Calculations on BiFeO (space group P2/c) with r2SCAN+rVV10 yield an energy of formation of -0.74 eV/atom.
With r2SCAN+rVV10, we obtain for TlAgI2 (space group I4/mcm) an energy of formation of -0.51 eV/atom.
Calculations on K3LuSb2 (space group Ibam) with r2SCAN+rVV10 yield an energy of formation of -0.77 eV/atom.
With r2SCAN+U, we obtain for Zn2Al3CrO8 (space group R-3m) an energy of formation of -2.80 eV/atom.
With r2SCAN+U, we obtain for LaCoRuO6 (space group P312) an energy of formation of -1.88 eV/atom.
With r2SCAN+U, we obtain for FeGaF6 (space group R-3) an energy of formation of -2.77 eV/atom.
With r2SCAN+U, we obtain for BaMn2V2O8 (space group I41/acd) an energy of formation of -2.59 eV/atom.
Calculations on YScO2Se (space group P21/m) with DFT-r2SCAN yield an energy of formation of -3.33 eV/atom.
With DFT-r2SCAN, we obtain for CuHfF6 (space group C2/m) an energy of formation of -3.19 eV/atom.
With DFT-r2SCAN, we obtain for SrPtIrO6 (space group P312) an energy of formation of -1.31 eV/atom.
Calculations on Lu2MgSe4 (space group Fd-3m) with r2SCAN+rVV10 yield an energy of formation of -1.92 eV/atom.
With DFT-r2SCAN, we obtain for AgGaAl4S8 (space group P-42m) an energy of formation of -1.06 eV/atom.
Calculations on CoGa(BO3)2 (space group R-3) with r2SCAN+U yield an energy of formation of -2.15 eV/atom.
Calculations on SrV7O12 (space group C2/m) with r2SCAN+U yield an energy of formation of -2.52 eV/atom.
Calculations on Li2RuF6 (space group P42/mnm) with DFT-r2SCAN yield an energy of formation of -2.57 eV/atom.
Calculations on Na2CrO4 (space group Cmcm) with DFT-r2SCAN yield an energy of formation of -2.06 eV/atom. In experiments on it, the formation enthalpy is -1329 kJ/mol, or -1.968 eV/atom (orthorhombic, 298 K).